Computed values

CrNbP3 (No. 12); r2SCAN+rVV10; largest local moment 1.84 μ_B; spontaneous magnetization 0.00 T; magnitude of the spin polarization at the Fermi level 0.00 %; E(lowest non-FM order) − E(FM) -53 meV per magnetic atom